{"compound": "gaseous SbEt", "system": "name: ethylantimony", "method": "binary-encounter-Bethe (BEB) theory on G0W0 levels//ωB97X-D3(BJ)", "remark": "not checked against measurements", "Maxwellian-averaged ionization rate coefficient at an electron temperature of 2 eV [m³/s]": 8.5e-16, "Maxwellian-averaged ionization rate coefficient at an electron temperature of 3 eV [m³/s]": 5e-15, "Maxwellian-averaged ionization rate coefficient at an electron temperature of 5 eV [m³/s]": 2.4e-14, "Maxwellian-averaged ionization rate coefficient at an electron temperature of 10 eV [m³/s]": 1e-13}
{"compound": "gaseous GaMe2", "system": "name: dimethylgallium", "method": "binary-encounter-Bethe (BEB) theory on G0W0 levels//ωB97X-D3(BJ)", "remark": "not checked against measurements", "Maxwellian-averaged ionization rate coefficient at an electron temperature of 2 eV [m³/s]": 6.4e-16, "Maxwellian-averaged ionization rate coefficient at an electron temperature of 3 eV [m³/s]": 3.5e-15, "Maxwellian-averaged ionization rate coefficient at an electron temperature of 5 eV [m³/s]": 1.8e-14, "Maxwellian-averaged ionization rate coefficient at an electron temperature of 10 eV [m³/s]": 8e-14}
{"compound": "gaseous HfH2Cl2", "system": "name: dichlorodihydridohafnium", "method": "binary-encounter-Bethe (BEB) theory on G0W0 levels//ωB97X-D3(BJ)", "remark": "not checked against measurements", "Maxwellian-averaged ionization rate coefficient at an electron temperature of 2 eV [m³/s]": 2.2e-16, "Maxwellian-averaged ionization rate coefficient at an electron temperature of 3 eV [m³/s]": 2.2e-15, "Maxwellian-averaged ionization rate coefficient at an electron temperature of 5 eV [m³/s]": 1.6e-14, "Maxwellian-averaged ionization rate coefficient at an electron temperature of 10 eV [m³/s]": 8.7e-14}
{"compound": "gaseous Zr(OMe)4(SMe2)", "system": "name: (dimethyl sulfide)tetramethoxozirconium", "method": "binary-encounter-Bethe (BEB) theory on Hartree-Fock orbitals with an ωB97M-V threshold", "remark": "not checked against measurements", "Maxwellian-averaged ionization rate coefficient at an electron temperature of 2 eV [m³/s]": 5.9e-16, "Maxwellian-averaged ionization rate coefficient at an electron temperature of 3 eV [m³/s]": 4.9e-15, "Maxwellian-averaged ionization rate coefficient at an electron temperature of 5 eV [m³/s]": 3.4e-14, "Maxwellian-averaged ionization rate coefficient at an electron temperature of 10 eV [m³/s]": 1.9e-13}
{"compound": "gaseous PH(OMe)", "system": "name: hydrido(methoxo)phosphorus", "method": "binary-encounter-Bethe (BEB) theory on G0W0 levels//ωB97X-D3(BJ)", "remark": "not checked against measurements", "Maxwellian-averaged ionization rate coefficient at an electron temperature of 2 eV [m³/s]": 3.2e-16, "Maxwellian-averaged ionization rate coefficient at an electron temperature of 3 eV [m³/s]": 2.2e-15, "Maxwellian-averaged ionization rate coefficient at an electron temperature of 5 eV [m³/s]": 1.3e-14, "Maxwellian-averaged ionization rate coefficient at an electron temperature of 10 eV [m³/s]": 6.2e-14}
{"compound": "gaseous TiF4(NHMe2)", "system": "name: (dimethylamine)tetrafluorotitanium", "method": "binary-encounter-Bethe (BEB) theory on G0W0 levels//ωB97X-D3(BJ)", "remark": "not checked against measurements", "Maxwellian-averaged ionization rate coefficient at an electron temperature of 2 eV [m³/s]": 8.8e-17, "Maxwellian-averaged ionization rate coefficient at an electron temperature of 3 eV [m³/s]": 1.2e-15, "Maxwellian-averaged ionization rate coefficient at an electron temperature of 5 eV [m³/s]": 1.1e-14, "Maxwellian-averaged ionization rate coefficient at an electron temperature of 10 eV [m³/s]": 7.9e-14}
{"compound": "gaseous NbCl5(AsH3)", "system": "name: (arsine)pentachloroniobium", "method": "binary-encounter-Bethe (BEB) theory on G0W0 levels//ωB97X-D3(BJ)", "remark": "not checked against measurements", "Maxwellian-averaged ionization rate coefficient at an electron temperature of 2 eV [m³/s]": 6e-16, "Maxwellian-averaged ionization rate coefficient at an electron temperature of 3 eV [m³/s]": 5.6e-15, "Maxwellian-averaged ionization rate coefficient at an electron temperature of 5 eV [m³/s]": 3.9e-14, "Maxwellian-averaged ionization rate coefficient at an electron temperature of 10 eV [m³/s]": 2e-13}
{"compound": "gaseous RhCp(CO)(py)", "system": "name: carbonyl(cyclopentadienyl)(pyridine)rhodium", "method": "binary-encounter-Bethe (BEB) theory on G0W0 levels//ωB97X-D3(BJ)", "remark": "not checked against measurements", "Maxwellian-averaged ionization rate coefficient at an electron temperature of 2 eV [m³/s]": 2.9e-15, "Maxwellian-averaged ionization rate coefficient at an electron temperature of 3 eV [m³/s]": 1.5e-14, "Maxwellian-averaged ionization rate coefficient at an electron temperature of 5 eV [m³/s]": 6.8e-14, "Maxwellian-averaged ionization rate coefficient at an electron temperature of 10 eV [m³/s]": 2.9e-13}
{"compound": "gaseous CoOBr2", "system": "name: dibromooxocobalt", "method": "binary-encounter-Bethe (BEB) theory on G0W0 levels//ωB97X-D3(BJ)", "remark": "not checked against measurements", "Maxwellian-averaged ionization rate coefficient at an electron temperature of 2 eV [m³/s]": 2.8e-16, "Maxwellian-averaged ionization rate coefficient at an electron temperature of 3 eV [m³/s]": 2.5e-15, "Maxwellian-averaged ionization rate coefficient at an electron temperature of 5 eV [m³/s]": 1.7e-14, "Maxwellian-averaged ionization rate coefficient at an electron temperature of 10 eV [m³/s]": 8.7e-14}
{"compound": "gaseous Fe(chd)(CO)3", "system": "name: tricarbonyl(1,3-cyclohexadiene)iron", "method": "binary-encounter-Bethe (BEB) theory on G0W0 levels//ωB97X-D3(BJ)", "remark": "not checked against measurements", "Maxwellian-averaged ionization rate coefficient at an electron temperature of 2 eV [m³/s]": 8.4e-16, "Maxwellian-averaged ionization rate coefficient at an electron temperature of 3 eV [m³/s]": 5.7e-15, "Maxwellian-averaged ionization rate coefficient at an electron temperature of 5 eV [m³/s]": 3.5e-14, "Maxwellian-averaged ionization rate coefficient at an electron temperature of 10 eV [m³/s]": 1.8e-13}
{"compound": "gaseous V(NH2)", "system": "name: amidovanadium", "method": "binary-encounter-Bethe (BEB) theory on G0W0 levels//ωB97X-D3(BJ)", "remark": "not checked against measurements", "Maxwellian-averaged ionization rate coefficient at an electron temperature of 2 eV [m³/s]": 1.2e-15, "Maxwellian-averaged ionization rate coefficient at an electron temperature of 3 eV [m³/s]": 5.5e-15, "Maxwellian-averaged ionization rate coefficient at an electron temperature of 5 eV [m³/s]": 2.2e-14, "Maxwellian-averaged ionization rate coefficient at an electron temperature of 10 eV [m³/s]": 8e-14}
{"compound": "gaseous CS", "system": "name: carbon monosulfide", "method": "binary-encounter-Bethe (BEB) theory on G0W0 levels//ωB97X-D3(BJ)", "remark": "not checked against measurements", "Maxwellian-averaged ionization rate coefficient at an electron temperature of 2 eV [m³/s]": 7.9e-17, "Maxwellian-averaged ionization rate coefficient at an electron temperature of 3 eV [m³/s]": 8.4e-16, "Maxwellian-averaged ionization rate coefficient at an electron temperature of 5 eV [m³/s]": 6.3e-15, "Maxwellian-averaged ionization rate coefficient at an electron temperature of 10 eV [m³/s]": 3.5e-14}
{"compound": "gaseous MgCp(NHMe)", "system": "name: (cyclopentadienyl)(methylamido)magnesium", "method": "binary-encounter-Bethe (BEB) theory on G0W0 levels//ωB97X-D3(BJ)", "remark": "not checked against measurements", "Maxwellian-averaged ionization rate coefficient at an electron temperature of 2 eV [m³/s]": 1.1e-15, "Maxwellian-averaged ionization rate coefficient at an electron temperature of 3 eV [m³/s]": 6.6e-15, "Maxwellian-averaged ionization rate coefficient at an electron temperature of 5 eV [m³/s]": 3.5e-14, "Maxwellian-averaged ionization rate coefficient at an electron temperature of 10 eV [m³/s]": 1.6e-13}
{"compound": "gaseous Rh(EtCp)(C2H4)2", "system": "name: (ethylcyclopentadienyl)bis(ethylene)rhodium", "method": "binary-encounter-Bethe (BEB) theory on G0W0 levels//ωB97X-D3(BJ)", "remark": "not checked against measurements", "Maxwellian-averaged ionization rate coefficient at an electron temperature of 2 eV [m³/s]": 2e-15, "Maxwellian-averaged ionization rate coefficient at an electron temperature of 3 eV [m³/s]": 1.2e-14, "Maxwellian-averaged ionization rate coefficient at an electron temperature of 5 eV [m³/s]": 6.4e-14, "Maxwellian-averaged ionization rate coefficient at an electron temperature of 10 eV [m³/s]": 2.9e-13}
{"compound": "gaseous Mo(NtBu)Cl2", "system": "name: (tert-butylimido)dichloromolybdenum", "method": "binary-encounter-Bethe (BEB) theory on G0W0 levels//ωB97X-D3(BJ)", "remark": "not checked against measurements", "Maxwellian-averaged ionization rate coefficient at an electron temperature of 2 eV [m³/s]": 6.4e-16, "Maxwellian-averaged ionization rate coefficient at an electron temperature of 3 eV [m³/s]": 5.3e-15, "Maxwellian-averaged ionization rate coefficient at an electron temperature of 5 eV [m³/s]": 3.5e-14, "Maxwellian-averaged ionization rate coefficient at an electron temperature of 10 eV [m³/s]": 1.8e-13}
{"compound": "gaseous SnCpMe3", "system": "name: (cyclopentadienyl)trimethyltin", "method": "binary-encounter-Bethe (BEB) theory on G0W0 levels//ωB97X-D3(BJ)", "remark": "not checked against measurements", "Maxwellian-averaged ionization rate coefficient at an electron temperature of 2 eV [m³/s]": 1.1e-15, "Maxwellian-averaged ionization rate coefficient at an electron temperature of 3 eV [m³/s]": 7.3e-15, "Maxwellian-averaged ionization rate coefficient at an electron temperature of 5 eV [m³/s]": 4.2e-14, "Maxwellian-averaged ionization rate coefficient at an electron temperature of 10 eV [m³/s]": 2e-13}
{"compound": "gaseous PdF(acac)", "system": "name: (acetylacetonato)fluoropalladium", "method": "binary-encounter-Bethe (BEB) theory on Hartree-Fock orbitals with an ωB97M-V threshold", "remark": "not checked against measurements", "Maxwellian-averaged ionization rate coefficient at an electron temperature of 2 eV [m³/s]": 2.8e-16, "Maxwellian-averaged ionization rate coefficient at an electron temperature of 3 eV [m³/s]": 2.3e-15, "Maxwellian-averaged ionization rate coefficient at an electron temperature of 5 eV [m³/s]": 1.7e-14, "Maxwellian-averaged ionization rate coefficient at an electron temperature of 10 eV [m³/s]": 1e-13}
{"compound": "gaseous NCl", "system": "name: nitrogen monochloride", "method": "binary-encounter-Bethe (BEB) theory on G0W0 levels//ωB97X-D3(BJ)", "remark": "not checked against measurements", "Maxwellian-averaged ionization rate coefficient at an electron temperature of 2 eV [m³/s]": 6.1e-17, "Maxwellian-averaged ionization rate coefficient at an electron temperature of 3 eV [m³/s]": 6.3e-16, "Maxwellian-averaged ionization rate coefficient at an electron temperature of 5 eV [m³/s]": 5e-15, "Maxwellian-averaged ionization rate coefficient at an electron temperature of 10 eV [m³/s]": 3e-14}
{"compound": "gaseous La(NCO)3", "system": "name: tris(isocyanato)lanthanum", "method": "binary-encounter-Bethe (BEB) theory on Hartree-Fock orbitals with an ωB97M-V threshold", "remark": "not checked against measurements", "Maxwellian-averaged ionization rate coefficient at an electron temperature of 2 eV [m³/s]": 2.4e-16, "Maxwellian-averaged ionization rate coefficient at an electron temperature of 3 eV [m³/s]": 2.2e-15, "Maxwellian-averaged ionization rate coefficient at an electron temperature of 5 eV [m³/s]": 1.6e-14, "Maxwellian-averaged ionization rate coefficient at an electron temperature of 10 eV [m³/s]": 9.4e-14}
{"compound": "gaseous HfCp2(NH2)2", "system": "name: diamidobis(cyclopentadienyl)hafnium", "method": "binary-encounter-Bethe (BEB) theory on G0W0 levels//ωB97X-D3(BJ)", "remark": "not checked against measurements", "Maxwellian-averaged ionization rate coefficient at an electron temperature of 2 eV [m³/s]": 1.8e-15, "Maxwellian-averaged ionization rate coefficient at an electron temperature of 3 eV [m³/s]": 1.1e-14, "Maxwellian-averaged ionization rate coefficient at an electron temperature of 5 eV [m³/s]": 6e-14, "Maxwellian-averaged ionization rate coefficient at an electron temperature of 10 eV [m³/s]": 2.7e-13}
{"compound": "gaseous GaMe(dmae)", "system": "name: (2-dimethylaminoethoxo)(methyl)gallium", "method": "binary-encounter-Bethe (BEB) theory on G0W0 levels//ωB97X-D3(BJ)", "remark": "not checked against measurements", "Maxwellian-averaged ionization rate coefficient at an electron temperature of 2 eV [m³/s]": 1.1e-15, "Maxwellian-averaged ionization rate coefficient at an electron temperature of 3 eV [m³/s]": 6.2e-15, "Maxwellian-averaged ionization rate coefficient at an electron temperature of 5 eV [m³/s]": 3.3e-14, "Maxwellian-averaged ionization rate coefficient at an electron temperature of 10 eV [m³/s]": 1.6e-13}
{"compound": "gaseous Si(NMe2)3(OEt)", "system": "name: tris(dimethylamino)(ethoxy)silane", "method": "binary-encounter-Bethe (BEB) theory on G0W0 levels//ωB97X-D3(BJ)", "remark": "not checked against measurements", "Maxwellian-averaged ionization rate coefficient at an electron temperature of 2 eV [m³/s]": 1.1e-15, "Maxwellian-averaged ionization rate coefficient at an electron temperature of 3 eV [m³/s]": 8e-15, "Maxwellian-averaged ionization rate coefficient at an electron temperature of 5 eV [m³/s]": 4.9e-14, "Maxwellian-averaged ionization rate coefficient at an electron temperature of 10 eV [m³/s]": 2.5e-13}
{"compound": "gaseous ZrCl2(OMe)2", "system": "name: dichlorodimethoxozirconium", "method": "binary-encounter-Bethe (BEB) theory on G0W0 levels//ωB97X-D3(BJ)", "remark": "not checked against measurements", "Maxwellian-averaged ionization rate coefficient at an electron temperature of 2 eV [m³/s]": 3.7e-16, "Maxwellian-averaged ionization rate coefficient at an electron temperature of 3 eV [m³/s]": 3.6e-15, "Maxwellian-averaged ionization rate coefficient at an electron temperature of 5 eV [m³/s]": 2.5e-14, "Maxwellian-averaged ionization rate coefficient at an electron temperature of 10 eV [m³/s]": 1.4e-13}
{"compound": "gaseous TeCl(OtBu)", "system": "name: (tert-butoxo)chlorotellurium", "method": "binary-encounter-Bethe (BEB) theory on G0W0 levels//ωB97X-D3(BJ)", "remark": "not checked against measurements", "Maxwellian-averaged ionization rate coefficient at an electron temperature of 2 eV [m³/s]": 8e-16, "Maxwellian-averaged ionization rate coefficient at an electron temperature of 3 eV [m³/s]": 5.5e-15, "Maxwellian-averaged ionization rate coefficient at an electron temperature of 5 eV [m³/s]": 3.3e-14, "Maxwellian-averaged ionization rate coefficient at an electron temperature of 10 eV [m³/s]": 1.6e-13}
{"compound": "gaseous WO2I", "system": "name: iododioxotungsten", "method": "binary-encounter-Bethe (BEB) theory on G0W0 levels//ωB97X-D3(BJ)", "remark": "not checked against measurements", "Maxwellian-averaged ionization rate coefficient at an electron temperature of 2 eV [m³/s]": 3.2e-16, "Maxwellian-averaged ionization rate coefficient at an electron temperature of 3 eV [m³/s]": 2.8e-15, "Maxwellian-averaged ionization rate coefficient at an electron temperature of 5 eV [m³/s]": 1.8e-14, "Maxwellian-averaged ionization rate coefficient at an electron temperature of 10 eV [m³/s]": 9.1e-14}
{"compound": "gaseous WO2(OMe)2", "system": "name: dimethoxodioxotungsten", "method": "binary-encounter-Bethe (BEB) theory on G0W0 levels//ωB97X-D3(BJ)", "remark": "not checked against measurements", "Maxwellian-averaged ionization rate coefficient at an electron temperature of 2 eV [m³/s]": 2.2e-16, "Maxwellian-averaged ionization rate coefficient at an electron temperature of 3 eV [m³/s]": 2.2e-15, "Maxwellian-averaged ionization rate coefficient at an electron temperature of 5 eV [m³/s]": 1.7e-14, "Maxwellian-averaged ionization rate coefficient at an electron temperature of 10 eV [m³/s]": 1e-13}
{"compound": "gaseous Mo(tBu)F5", "system": "name: (tert-butyl)pentafluoromolybdenum", "method": "binary-encounter-Bethe (BEB) theory on G0W0 levels//ωB97X-D3(BJ)", "remark": "not checked against measurements", "Maxwellian-averaged ionization rate coefficient at an electron temperature of 2 eV [m³/s]": 1.6e-16, "Maxwellian-averaged ionization rate coefficient at an electron temperature of 3 eV [m³/s]": 1.9e-15, "Maxwellian-averaged ionization rate coefficient at an electron temperature of 5 eV [m³/s]": 1.7e-14, "Maxwellian-averaged ionization rate coefficient at an electron temperature of 10 eV [m³/s]": 1.1e-13}
{"compound": "gaseous RhF(OH)", "system": "name: fluoro(hydroxo)rhodium", "method": "binary-encounter-Bethe (BEB) theory on G0W0 levels//ωB97X-D3(BJ)", "remark": "not checked against measurements", "Maxwellian-averaged ionization rate coefficient at an electron temperature of 2 eV [m³/s]": 1.8e-16, "Maxwellian-averaged ionization rate coefficient at an electron temperature of 3 eV [m³/s]": 1.6e-15, "Maxwellian-averaged ionization rate coefficient at an electron temperature of 5 eV [m³/s]": 1.1e-14, "Maxwellian-averaged ionization rate coefficient at an electron temperature of 10 eV [m³/s]": 5.8e-14}
{"compound": "gaseous AlH2(SMe)", "system": "name: dihydrido(methanethiolato)aluminium", "method": "binary-encounter-Bethe (BEB) theory on G0W0 levels//ωB97X-D3(BJ)", "remark": "not checked against measurements", "Maxwellian-averaged ionization rate coefficient at an electron temperature of 2 eV [m³/s]": 4e-16, "Maxwellian-averaged ionization rate coefficient at an electron temperature of 3 eV [m³/s]": 3.1e-15, "Maxwellian-averaged ionization rate coefficient at an electron temperature of 5 eV [m³/s]": 1.9e-14, "Maxwellian-averaged ionization rate coefficient at an electron temperature of 10 eV [m³/s]": 9.1e-14}
{"compound": "gaseous TiCp2", "system": "name: bis(cyclopentadienyl)titanium", "method": "binary-encounter-Bethe (BEB) theory on Hartree-Fock orbitals with an ωB97M-V threshold", "remark": "not checked against measurements", "Maxwellian-averaged ionization rate coefficient at an electron temperature of 2 eV [m³/s]": 1.6e-15, "Maxwellian-averaged ionization rate coefficient at an electron temperature of 3 eV [m³/s]": 8.9e-15, "Maxwellian-averaged ionization rate coefficient at an electron temperature of 5 eV [m³/s]": 4.4e-14, "Maxwellian-averaged ionization rate coefficient at an electron temperature of 10 eV [m³/s]": 2e-13}
{"compound": "gaseous MgMe", "system": "name: methylmagnesium", "method": "binary-encounter-Bethe (BEB) theory on G0W0 levels//ωB97X-D3(BJ)", "remark": "not checked against measurements", "Maxwellian-averaged ionization rate coefficient at an electron temperature of 2 eV [m³/s]": 1.1e-15, "Maxwellian-averaged ionization rate coefficient at an electron temperature of 3 eV [m³/s]": 5.3e-15, "Maxwellian-averaged ionization rate coefficient at an electron temperature of 5 eV [m³/s]": 2.2e-14, "Maxwellian-averaged ionization rate coefficient at an electron temperature of 10 eV [m³/s]": 7.7e-14}
{"compound": "gaseous GaMe(OMe)", "system": "name: methoxo(methyl)gallium", "method": "binary-encounter-Bethe (BEB) theory on G0W0 levels//ωB97X-D3(BJ)", "remark": "not checked against measurements", "Maxwellian-averaged ionization rate coefficient at an electron temperature of 2 eV [m³/s]": 4.5e-16, "Maxwellian-averaged ionization rate coefficient at an electron temperature of 3 eV [m³/s]": 2.9e-15, "Maxwellian-averaged ionization rate coefficient at an electron temperature of 5 eV [m³/s]": 1.7e-14, "Maxwellian-averaged ionization rate coefficient at an electron temperature of 10 eV [m³/s]": 8.2e-14}